DFT results

gaseous SbCl3(PMe3)⁻, doublet, anion of: trichloro(trimethylphosphine)antimony
functional: ωB97X-D3(BJ)
shortest centre–ligand Sb–Cl bond distance: 2.565 Å
max. central atom-ligand distance d(Sb-Cl): 3.010 Å
antimony–phosphorus distance: 2.497 Å
smallest Cl–Sb–Cl valence angle: 89 degrees
largest ∠Cl–Sb–Cl: 155 degrees
smallest Cl–Sb–P bond angle: 70 degrees

gaseous SbCl3(SMe2), name: trichloro(dimethyl sulfide)antimony
functional: ωB97X-D3(BJ)
shortest centre–ligand Sb–Cl bond distance: 2.332 Å
max. central atom-ligand distance d(Sb-Cl): 2.361 Å
antimony–sulfur distance: 3.018 Å
smallest Cl–Sb–Cl valence angle: 93 degrees
largest ∠Cl–Sb–Cl: 98 degrees
smallest Cl–Sb–S bond angle: 79 degrees